Calculated properties

Crystal & Space group & Case & Theory & Remark & Emission bandwidth at 0 K for hole capture by a center of charge -3 [eV] \\
\hline
orthorhombic hafnium(IV) oxide (HfO$_2$) & Pca2$_1$, orthorhombic & point defect Ta$_\text{Hf}$, net spin 1 μB at charge -2 and 0 μB at charge -3, in a metastable form at charge -3 & DFT-HSE06 & one charge is never the lowest (negative U); such values missed their lab check & 0.38 \\